Computed values

Formula; Symmetry; Method; Formation enthalpy [eV per atom]
Ca2Ru3O8; C2/m; MACE-MPA-0 (machine-learned potential); -1.76
As2TeSeBr2; P1; rVV10; -0.31